Calculations on HgZn3Se4 (space group P3m1) with Stillinger-Weber (force field) yield a minimum optical phonon frequency ω_min at the Γ point (imaginary modes negative) of 39.03 cm^-1.
Calculations on tetragonal YPt2GaSi (space group P4/nmm, #129) with PET-OMAD-S (machine-learned potential) yield a minimum optical phonon frequency ω_min at the Γ point (imaginary modes negative) of 56.45 cm^-1.
Calculations on rhombohedral Li3CuCl4 (space group R3m, #160) with PBEsol yield a minimum optical phonon frequency ω_min at the Γ point (imaginary modes negative) of 33.69 cm^-1.
With MACE-MPA-0 (machine-learned potential), we obtain for Mn2Fe5Co (space group P3m1) a minimum optical phonon frequency ω_min at the Γ point (imaginary modes negative) of 48.28 cm^-1.
With PET-MAD-S 1.6 (machine-learned potential), we obtain for FrZnAs (space group P-6m2) a minimum optical phonon frequency ω_min at the Γ point (imaginary modes negative) of 47.91 cm^-1.
Calculations on rhombohedral Pd5Sn (space group R32, #155) with SevenNet-l3i5 (machine-learned potential) yield a minimum optical phonon frequency ω_min at the Γ point (imaginary modes negative) of 69.60 cm^-1.
With MACE-MPA-0+D3(BJ) (machine-learned potential), we obtain for monoclinic Al6P5Sb (space group C2, #5) a minimum optical phonon frequency ω_min at the Γ point (imaginary modes negative) of 99.12 cm^-1.
With MACE-MPA-0 (machine-learned potential), we obtain for tetragonal Sc5IrZn4 (space group P4/mmm, #123) a minimum optical phonon frequency ω_min at the Γ point (imaginary modes negative) of 57.67 cm^-1.
With PET-MAD-S 1.6 (machine-learned potential), we obtain for MgY3Ir2 (space group P4/mmm) a minimum optical phonon frequency ω_min at the Γ point (imaginary modes negative) of 59.74 cm^-1.
With PBEsol, we obtain for Zr3TiAs4 (space group P3m1) a minimum optical phonon frequency ω_min at the Γ point (imaginary modes negative) of 99.83 cm^-1.
With PBEsol, we obtain for Mg2Pd3Sn (space group P-3m1) a minimum optical phonon frequency ω_min at the Γ point (imaginary modes negative) of 85.98 cm^-1.
With PBEsol, we obtain for orthorhombic Y2FeNiGe4 (space group Amm2, #38) a minimum optical phonon frequency ω_min at the Γ point (imaginary modes negative) of 41.27 cm^-1.
With MACE-MPA-0 (machine-learned potential), we obtain for Hf2ZrIrAu2Al3 (space group Amm2) a minimum optical phonon frequency ω_min at the Γ point (imaginary modes negative) of 84.76 cm^-1.
With MACE-MPA-0 (machine-learned potential), we obtain for tetragonal Y2CuGa (space group P4/mmm, #123) a minimum optical phonon frequency ω_min at the Γ point (imaginary modes negative) of 96.51 cm^-1.
With SevenNet-l3i5 (machine-learned potential), we obtain for tetragonal TiMnRh2 (space group P4/mmm, #123) a minimum optical phonon frequency ω_min at the Γ point (imaginary modes negative) of 73.41 cm^-1.
With MACE-MPA-0 (machine-learned potential), we obtain for orthorhombic Ir5Pt (space group Cmmm, #65) a minimum optical phonon frequency ω_min at the Γ point (imaginary modes negative) of 111.4 cm^-1.
Calculations on trigonal KCdSbCl6 (space group P312, #149) with PBEsol yield a minimum optical phonon frequency ω_min at the Γ point (imaginary modes negative) of 29.76 cm^-1.
Calculations on NaZnAsO4 (space group I-4) with PBEsol yield a minimum optical phonon frequency ω_min at the Γ point (imaginary modes negative) of 111.7 cm^-1, an average high-frequency dielectric constant of 3.006, a n_avg (long-wavelength limit, mean over directions) of 1.734 and a signed birefringence (n_ε − n_ω) of 0.025.
With PET-OMat-S (machine-learned potential), we obtain for rhombohedral Rb5AgAs2 (space group R-3m, #166) a minimum optical phonon frequency ω_min at the Γ point (imaginary modes negative) of 32.42 cm^-1.
With PET-OMat-S (machine-learned potential), we obtain for trigonal SrZnBiH (space group P3m1, #156) a minimum optical phonon frequency ω_min at the Γ point (imaginary modes negative) of 89.00 cm^-1.
With SevenNet-0 (machine-learned potential), we obtain for monoclinic La3Ni4Si2 (space group C2/m, #12) a minimum optical phonon frequency ω_min at the Γ point (imaginary modes negative) of 40.00 cm^-1.
Calculations on cubic PtBiS (space group P213, #198) with PBEsol yield a minimum optical phonon frequency ω_min at the Γ point (imaginary modes negative) of 52.27 cm^-1.
With EAM (force field), we obtain for tetragonal MgAg2Cu (space group I4/mmm, #139) a minimum optical phonon frequency ω_min at the Γ point (imaginary modes negative) of 109.6 cm^-1.
Calculations on tetragonal MoCoNi2 (space group I4/mmm, #139) with EAM (force field) yield a minimum optical phonon frequency ω_min at the Γ point (imaginary modes negative) of 136.2 cm^-1.
With PET-OMat-S (machine-learned potential), we obtain for orthorhombic B5PAs2Sb2 (space group Imm2, #44) a minimum optical phonon frequency ω_min at the Γ point (imaginary modes negative) of 96.49 cm^-1.
With MACE-MPA-0 (machine-learned potential), we obtain for MoRh2Al (space group P4/mmm) a minimum optical phonon frequency ω_min at the Γ point (imaginary modes negative) of 103.5 cm^-1.
Calculations on orthorhombic Sc3CP (space group Cmcm, #63) with PBEsol yield a minimum optical phonon frequency ω_min at the Γ point (imaginary modes negative) of 135.5 cm^-1.
With PBEsol, we obtain for tetragonal Ta4NbGe3 (space group I4/mcm, #140) a minimum optical phonon frequency ω_min at the Γ point (imaginary modes negative) of 74.47 cm^-1.
Calculations on monoclinic Au3Ag2In (space group P2/m, #10) with PET-OMAD-S (machine-learned potential) (remark: doubtful) yield a minimum optical phonon frequency ω_min at the Γ point (imaginary modes negative) of 46.57 cm^-1.
With PBEsol, we obtain for YCo4Sn2Ge4 (space group I-42m) a minimum optical phonon frequency ω_min at the Γ point (imaginary modes negative) of 65.71 cm^-1.
Calculations on InSn2Te4 (space group I-42d) with PET-OMat-S (machine-learned potential) yield a minimum optical phonon frequency ω_min at the Γ point (imaginary modes negative) of 22.44 cm^-1.
Calculations on In2Al3P4Sb (space group R3m) with PBEsol yield a minimum optical phonon frequency ω_min at the Γ point (imaginary modes negative) of 39.91 cm^-1.